Simulation summary

Ge5SnSe4Te2 (Pmm2) by GGA-PBEsol => average volume per atom 24 Å^3/atom
VCu3 (P63/mmc) by GGA-PBEsol (remark: not the ground state) => average volume per atom 12 Å^3/atom
magnesium titanium oxide Mg6TiO8 (Fm-3m, #225) by LDA => average volume per atom 10 Å^3/atom
calcium nickel silicide CaNi3Si2 (P6/mmm, #191), -1% (10-10) biaxial strain by r²SCAN => average volume per atom 14 Å^3/atom